r2SCAN gives AuAsOS in P2₁, monoclinic a static relative permittivity of 7.0.
r2SCAN predicts that LaSc3S6 in P21/m (at 300 K) has a κ-weighted median phonon group velocity for transport along the least conductive direction of 1.9 km/s and a median relaxation time of heat-carrying phonons along the lowest-κ direction of 9.6 ps.
r²SCAN+U gives Ba₂Pr₂Co₄O₁₁ in P2/m, monoclinic a volume of 12.6 Å³ per atom.
r²SCAN+rVV10 and r²SCAN predicts that ordered W₀.₅Mo₀.₅S₂ in Amm2, orthorhombic has a hole–LO-phonon Fröhlich coupling αh of 0.009, a binding energy of the hole polaron of 0.38 meV, a m* (hole polaron) of 0.76 m_0 and a ⟨ħω_LO⟩ of 42 meV.